First-principles data

(130) Nb3As surface [P42/n, #86] by r²SCAN+rVV10 => E_vac − EF 3.83 eV
RbNb3O6(TeO3)2 [Pbcm, #57] by r2SCAN meta-GGA => shear modulus μ 48 GPa, modulus of elasticity 116 GPa